r2SCAN+SOC gives Hf4PtPd (space group P4/mmm) (uniaxial [001] strain of +2.4%) (remark: doubtful) a strain energy of 2.652 meV per atom.